formula	space group	theory	calculated VBM–CBM gap [eV]	observed
tetragonal barium peroxide	I4/mmm, No. 139	r2SCAN	2.74	-
SrCu2O2	I4_1/amd, No. 141	PBE0	4.01	optical gap = 3.3 eV (tetragonal, direct, approximate)
BaPtRuGe2	I-4m2	PBEsol	0.00	-
BeCu2SiSe4	Amm2, No. 38	AM05	0.00	-